Simulation summary

crystal & space group & system & method & remark & result \\
\hline
gas-phase reaction Ti(NEtMe)4 → Ti(NHMe)(NEtMe)3 + C2H4 & - & - & PBE0-D3(BJ) & not checked against measurements & reaction enthalpy at 298 K 95.8 kJ/mol; reaction entropy at 298 K and 1 bar 167 J/(mol K) \\
bond-cleaving attack of water, assisted by H$_{3}$PO$_{4}$, on the Si–N bond of the SiON cluster model Si(OSiH$_{3}$)(NH$_{2}$)$_{2}$-NHSiH$_{3}$ in the aqueous phase & - & 3 further explicit waters, etchant at 1 mol/L, associative path & LC-ωPBE-D3(BJ)/SMD//B3LYP-D4 & this method missed its lab check & Gibbs energy of the reactant complex relative to the separated reactants (25 °C) -1.0 kJ/mol; Gibbs energy of the first intermediate relative to the separated reactants (adduct, 25 °C) -25.3 kJ/mol; Gibbs energy of the second transition state relative to the separated reactants (2 H transfers, 25 °C) -20.9 kJ/mol; Gibbs energy of the second intermediate relative to the separated reactants (adduct, 25 °C) -58.4 kJ/mol; Gibbs energy of the third transition state relative to the separated reactants (Si-O forms, 25 °C) -11.2 kJ/mol; Gibbs energy of the third intermediate relative to the separated reactants (adduct, 25 °C) -48.9 kJ/mol \\
zinc-blende SiC (3C, F-43m) containing 7.6×10²⁰ As atoms/cm³ in place of 1.56% of the Si atoms & - & periodic array of neutral dopants, at the undoped r2SCAN lattice, no spin-orbit coupling & HSE06 on r2SCAN geometries & not checked against measurements & Fermi level above the conduction band edge 0.431 eV \\
CH$_{2}$CH(a) → C$_{2}$H$_{2}$(a) + H(a) on the Al-terminated (110) face of Al$_{3}$Ti & - & - & harmonic transition-state theory on rev-vdW-DF2 & this method missed its lab check on barriers & log10 of the forward rate constant in s⁻¹ (200 °C) 7.6; log10 of the forward rate constant in s⁻¹ (300 °C) 8.6; log10 of the forward rate constant in s⁻¹ (400 °C) 9.2; log10 of the backward rate constant in s⁻¹ (300 °C, per site at unit coverages) 7.4 \\
a free-standing (010) film of 2 cation layers cut from antipolar orthorhombic (Pbca) Hf0.5Zr0.5O2 & - & indexed on a 10.0 × 5.2 × 5.1 Å cell, Hf and Zr in alternate planes, bare & r2SCAN+rVV10 & not checked against measurements & energy of the crystal that it was cut from relative to the bulk monoclinic (P21/c) phase 21.6 meV per cation \\
amorphous In-Ga-Zn oxide (In:Ga:Zn = 1:1:4) & - & Ga atom (bonded to 4 O at 1.79 to 1.86 Å), defect-free, quenched sample 4 & LAK on r2SCAN geometries & such values missed their lab check; a learned potential made the glass & quadrupole coupling C_Q of ⁷¹Ga 13.2 MHz \\
OH- and NH-terminated β-Si$_{3}$N$_{4}$(0001) (6.0 OH/nm², 6.0 NH/nm²) & - & reaction O-H* + Hf(MeCp)2Me(OMe) → O-Hf(MeCp)2(OMe)* + CH4 (Hf(MeCp)2Me(OMe) = methoxo(methyl)bis(methylcyclopentadienyl)hafnium), 1.50 nm² cell & r2SCAN+rVV10 & this method missed its lab check on barriers; a lower path may exist; the slab has a lower form & activation barrier (from the adsorbed state) 0.90 eV; transition-state energy (relative to the separated reactants) -0.21 eV \\
amorphous In-Ga-Zn-O (In:Ga:Zn = 2:1:1) & - & O atom (bonded to 2 In and 1 Ga; 3.61 Å from the defect) at interstitial H (charge +1; as a hydroxyl; nearest metals In at 2.6 Å, In at 2.8 Å, Ga at 2.8 Å, In at 2.9 Å and Ga at 3.1 Å) & HSE06 on r2SCAN geometries & such values missed their lab check; a learned potential made the glass & quadrupole coupling C_Q of ¹⁷O 4.78 MHz \\
amorphous In$_{2}$O$_{3}$ & - & O atom (neighbours In at 2.08 Å (which has 4 O), In at 2.16 Å (4 O), In at 2.31 Å (7 O), In at 2.34 Å (5 O); 2.4 Å from the defect) at an O vacancy (charge +1; the missing O was bonded to 3 In; nearest metals In at 2.0 Å, In at 2.1 Å, In at 2.5 Å, In at 3.4 Å and In at 3.7 Å) & HSE06 on r2SCAN geometries & not checked against measurements; a learned potential made the glass; this form is never the stable one in HSE06 & isotropic ¹⁷O hyperfine coupling -43.9 MHz; principal ¹⁷O hyperfine value (smallest in size) -32.0 MHz; principal ¹⁷O hyperfine value (middle in size) -32.4 MHz; principal ¹⁷O hyperfine value (largest in size) -67.3 MHz \\
amorphous InGaZnO$_{4}$ & - & O atom (bonded to 1 In, 1 Ga and 1 Zn; to 1 In, 1 Ga and 2 Zn without the defect; 2.77 Å from the defect) at interstitial H (charge +1; as a hydroxyl; nearest metals Zn at 2.3 Å, Zn at 2.6 Å, Zn at 2.6 Å, Zn at 2.7 Å and Ga at 2.8 Å) & LAK on r2SCAN geometries & such values missed their lab check; a learned potential made the glass & quadrupole coupling C_Q of ¹⁷O 3.81 MHz \\
amorphous SiO2 & - & one Cl2 molecule & transition-state theory on PBE0-D3(BJ) on r2SCAN+rVV10 geometries & not checked against measurements; a learned potential made the glass; uncertain by an order of magnitude or more; a real film may be far more permeable & log10 of the permeability in mol/(m s Pa) (dilute gas, 200 °C, median over 5 cells) -30.6; log10 of the permeability in mol/(m s Pa) (dilute gas, 400 °C, median over 5 cells) -26.3; log10 of the permeability in mol/(m s Pa) (dilute gas, 900 °C, median over 5 cells) -21.9 \\
gas-phase reaction SiI3OCH(CH2N(CH3)2)(CH3) → SiI3OC(CH2)(CH3) + HN(CH3)2 & - & - & rev-vdW-DF2//PBE0-D3(BJ) & not checked against measurements & reaction enthalpy at 298 K 72.9 kJ/mol \\
a-Al$_{2}$O$_{3}$/ZnO(11$\bar{2}$0) & - & Al atom (bonded to 4 O at 1.77 to 1.81 Å; 5.6 Å into the amorphous Al2O3 from the interface) in a stack & HSE06 ΔSCF & atoms' shifts narrowly missed their lab check; one small model of the interface; the frozen core made Al's shifts 12% off in test molecules & core-level Al 2p binding-energy shift (relative to the mean line inside the amorphous Al2O3) 0.36 eV \\
GaN & - & $\mathrm{Mo_{Ga}}$, charge +1, 2 unpaired electrons & DFT (r2SCAN) & - & displacement of Mo from the lattice site 0.08 Å \\
H$_{3}$PO$_{4}$ attack on a Si(CH$_{3}$)$_{3}$-NHSiH$_{3}$ cluster representing SiCN with Si–N bond rupture in aqueous medium & - & 3 further explicit waters, etchant at 1 mol/L, direct path with no adduct & PBE0-D3(BJ)/SMD//B3LYP-D4 & this method missed its lab check & Gibbs energy of the reactant complex relative to the separated reactants (25 °C) 2.8 kJ/mol; Gibbs energy of the transition state relative to the separated reactants (Si-O forms and Si-N breaks, 25 °C) 50.0 kJ/mol; Gibbs energy of the product complex relative to the separated reactants (25 °C) -46.7 kJ/mol \\
decomposition of surface-bound RuH$_{2}$(PF$_{3}$)$_{2}$ to RuH(PF$_{3}$)$_{2}$* and H* on Ru/Si-terminated CsCl-type RuSi (110) & - & - & harmonic transition-state theory on RPBE//rev-vdW-DF2 & - & log10 of the forward rate constant in s⁻¹ (200 °C) 8.8; log10 of the forward rate constant in s⁻¹ (300 °C) 9.5; log10 of the forward rate constant in s⁻¹ (400 °C) 10.0; log10 of the backward rate constant in s⁻¹ (300 °C, per site at unit coverages) 10.9 \\
bare Cu(111) & - & one impact of a neutral 15 eV Ar atom, incident along the normal, aimed at a point 0.1 Å from the middle of the widest gap between the top atoms, on a line that passes 1.36 Å from Cu at the top and 1.47 Å from Cu at the top, slab at 0 K, depths below the host's highest atom, negative above it & r2SCAN molecular dynamics & one trajectory, not a mean & kinetic energy of the projectile (at 1.3 fs) 15.03 eV; kinetic energy of the projectile (at 8.9 fs) 14.94 eV; kinetic energy of the projectile (at 16.6 fs) 14.57 eV; kinetic energy of the projectile (at 24.5 fs) 13.06 eV; kinetic energy of the projectile (at 33.3 fs) 7.88 eV; kinetic energy of the projectile (at 37.8 fs) 4.07 eV \\
amorphous HfO2 with 6.7 OH per nm² & - & reaction O-[C5H13O2Si]* + Hf(MeCp)2Me(OMe) → O-Hf(MeCp)2(OMe)* + [C5H13O2Si]Me* (Hf(MeCp)2Me(OMe) = methoxo(methyl)bis(methylcyclopentadienyl)hafnium) at a full inhibitor layer of trimethoxy(propyl)silane (bound by Si(nPr)(OMe)3 + H* → SiC5H13O2* + CH4O; 2.5 per nm²), less one molecule per cell,, 1.19 nm² cell & r2SCAN+rVV10 & a spectator ligand has slipped on or left its metal; an unconfirmed saddle; one patch of a glass that a learned potential made & reacting Si-C distance at the transition state 2.49 Å; reacting Hf-O distance at the transition state 2.29 Å; reacting Si-O distance at the transition state 1.75 Å; reacting Hf-C distance at the transition state 2.36 Å \\
clean Co(0001) surface & - & reaction aniline → NHPh* + H* (by N-H scission), 0.84 nm² cell, gas at 10 Pa & transition-state theory on rev-vdW-DF2//r2SCAN+rVV10 & this method missed its lab check on sticking probabilities; assumes that the H is carried off & log10 of the net rate per site in s⁻¹, ignoring competing reactions (150 °C) 4.4; log10 of the net rate per site in s⁻¹, ignoring competing reactions (250 °C) 4.4; log10 of the net rate per site in s⁻¹, ignoring competing reactions (350 °C) 4.3; log10 of the net rate per site in s⁻¹, ignoring competing reactions (450 °C) 4.3 \\
MoC & P$\bar{6}$m2 & vacancy-mediated migration of ruthenium, on C's site, paired with a vacancy of C & DFT (r2SCAN) & not checked against measurements; may not be converged with the cell's size; the host rearranges differently round the pair and the lone vacancy & solute-vacancy binding energy (positive if they attract) 1.38 eV \\
wz-GaN with a cation-site Yb concentration of 16.7% & - & stress-free, one quasi-random Ga40Yb8N48 cell, single domain & DFT-PBEsol & the same calculation in r2SCAN+rVV10 missed its lab check & piezoelectric constant d33 7.2 pm/V; piezoelectric constant d31 -3.2 pm/V; piezoelectric constant d15 -4.0 pm/V; piezoelectric constant d33,f of a clamped film (along c) 4.62 pm/V \\
amorphous In-Ga-Zn-O (In:Ga:Zn = 1:3:2) & - & O atom (bonded to 2 Ga and 1 Zn at 1.87 to 2.04 Å), defect-free, quenched sample 2 & LAK on r2SCAN geometries & such values missed their lab check; a learned potential made the glass & quadrupole coupling C_Q of ¹⁷O 5.13 MHz \\
the gas-phase dissociation IrO3⁻ → IrO2 + O⁻ & - & - & ωB97M-V//ωB97X-D3(BJ) & not checked against measurements & dissociation energy at 0 K 5.96 eV \\
ligand redistribution SiH$_{2}$Cl$_{2}$(g) + Zn(C$_{2}$H$_{5}$)$_{2}$(g) → SiH$_{2}$ClCH$_{2}$CH$_{3}$(g) + Zn(C$_{2}$H$_{5}$)Cl(g) & - & - & r2SCAN-D4//ωB97X-D3(BJ) & not checked against measurements & activation enthalpy at 298 K (from separated reactants, singlet path) 69.0 kJ/mol \\
thermal ALD of CuAl2 on Al-terminated θ-CuAl2(001) from Cu(hfac)2, then AlH3(N(CH3)3) & - & doses: 10 Pa for 2 s then 100 Pa for 10 s, with 5 s purges, hfac: hexafluoroacetylacetonate & a mean-field microkinetic model on rev-vdW-DF2 (worse than guessing on published processes) & this model missed its lab check; the precursor already loosens a ligand as it lands; the model has no sink for the precursor's carbon, so any that stays limits growth; saturation is unsure, as dense layers rebuild the surface; by-products leave only because the model's crowding weakens their binding; the cycles deposit an excess of the co-reactant's metal, off the film's composition, with solid C favoured; the co-reactant alone keeps depositing its own metal; may be a numerical spike & net Al growth per cycle (100 °C) 5000 atoms/nm²; net Cu growth per cycle (100 °C) 0.98 atoms/nm² \\
gaseous ZnMe(NHtBu) & - & name: (tert-butylamido)(methyl)zinc & binary-encounter-Bethe (BEB) theory on Hartree-Fock orbitals with an ωB97M-V threshold & not checked against measurements & peak total electron-impact ionization cross section 18.8 Å²; electron energy at the peak of the ionization cross section 78 eV \\
RhAl & Pm$\bar{3}$m & freestanding 1.04 nm (100) film, 7 atomic layers, both faces Al-terminated & RPBE on rescaled r2SCAN geometries & the relaxation wasn't fully converged; functionals differ widely on its moments & largest atomic magnetic moment 0.15 μB; lowest atomic magnetic moment (negative if opposed to the largest) 0.00 μB; net sum of the atomic magnetic moments (per 7-atom cell) 0.47 μB \\
gas-phase dissociative ionization e⁻ + tBu → Me2C=CH2 + H⁺ + 2 e⁻ & - & parent molecule: tert-butyl radical & CCSD(T)//ωB97X-D3(BJ) & not checked against measurements & thermochemical threshold energy at 0 K 15.08 eV \\
clean Mo(110) surface & - & reaction C2H5S* + H2 → C2H6S + H* at a full inhibitor layer of diethyl sulfide (bound by Et2S → C2H5S* + C2H5*; 2.6 per nm²), 1.54 nm² cell & rev-vdW-DF2//r2SCAN+rVV10 & r2SCAN+rVV10 missed its lab check on layers' densities and losses; the reference surface relaxed to a lower form & reaction energy (from the separated reactants to the adsorbed products) 0.37 eV; reaction energy (from the separated reactants to the separated products) 1.80 eV; desorption energy of the gaseous product 1.43 eV \\
gaseous CuC10H21N2, the monomer of Cu2(C10H21N2)2 (C10H21N2 has SMILES CCC(C)N=C(C)[N-]C(C)CC) & - & from the crystal with space group C2/c, 2 formula units per primitive cell, an ordered model of a disordered crystal & rev-vdW-DF2 & - & dipole moment 0.53 D; lowest harmonic wavenumber 10 cm-1 \\
polar orthorhombic (Pca21) Hf0.5Zr0.5O2 with Ti on 6.25% of the cation sites & - & clamped to the polar phase's (111) plane at +1% biaxial strain, in its own lowest orientation, one quasi-random Hf15Zr15Ti2O64 cell & DFT-PBEsol & not checked against measurements & shortest edge of the pseudocubic cell 5.031 Å; middle edge of the pseudocubic cell 5.055 Å; longest edge of the pseudocubic cell 5.265 Å \\
reaction SiF* → F* + Si* on Si/Ti-terminated C54-TiSi2(131) (axes a < b < c) & - & - & rev-vdW-DF2 & the saddle is mainly another motion than the bond's breaking & F-Si distance in the transition state (breaking bond) 1.67 Å; magnitude of the transition state's imaginary frequency (rigid slab) 71 cm-1; net Bader charge on the adsorbate in the transition state -0.33 e; zero-point correction to the forward barrier -0.01 eV \\